DFT results

r2SCAN, with a whole hole run on Ti3Zn2N (P4132), element: N, hole: whole finished: σ_abs at the first N K-edge XAS peak (FCH) = 1.963 Mb